orthorhombic PbS2Sn (space group Amm2) (+1% equibiaxial strain in (001)) was studied in GW (G₀W₀@r2SCAN), where its computed electronic band gap equals 1.1 eV. Experiment gives unstrained PbS2Sn (Pnma) an optical gap of 1.05 eV.
Within HSE12s, tetragonal MgRhSc2 (space group P4/mmm) is found to have a computed electronic band gap of 0.0 eV.
Within HSE06, tetragonal As2HfMn2 (space group I4/mmm) (+1% equibiaxial strain in (110)) is found to have a computed electronic band gap of 0.0 eV.
Within HSE06, trigonal ordered Ba1.5Sr0.5GeO3 (space group P-3m1) (ε_biax = +2% in the (10-10) plane, all other strains zero) is found to have a computed electronic band gap of 3.0 eV.
In6PBi2Sb3 (space group Cm) was studied in SCAN, where its computed electronic band gap equals 0.0 eV.
Within r2SCAN, tetragonal Al3NbRu4 (space group I41/amd) is found to have a computed electronic band gap of 0.0 eV.
Within BEEF-vdW, Hf2TiSe6 (space group C2/m) (+1% uniaxial strain along [010], other dimensions held) (remark: doubtful: the gap is so narrow that the bands may be crossed or inverted) is found to have a computed electronic band gap of 0.1 eV.
Within HSE06, monoclinic Ag7AuIn2Sb (space group Cm) is found to have a computed electronic band gap of 0.0 eV.
cubic In4Ir (space group Im-3m) was studied in HSEsol, where its computed electronic band gap equals 0.0 eV.
Within HSE06, Cu2CdSnTe4 (space group I-4) is found to have a computed electronic band gap of 0.6 eV.
Within WC, Ba4Au2AsP (space group P2/m) is found to have a computed electronic band gap of 0.5 eV.
tetragonal Al4NbRu5 (space group P4/mmm) (under an applied pressure of 5 GPa) was studied in M06-SX, where its computed electronic band gap equals 0.0 eV.
tetragonal CrFeV (space group P4/nmm) was studied in PBEsol, where its computed electronic band gap equals 0.0 eV.
Within HSE12, Zr4TiMg5 (space group P4/mmm) is found to have a computed electronic band gap of 0.0 eV.
Within HSE06, rhombohedral IrSn (space group R-3m) is found to have a computed electronic band gap of 0.0 eV.
Within HSE06, orthorhombic Co2Cr2Nb3V (space group Fmm2) is found to have a computed electronic band gap of 0.0 eV.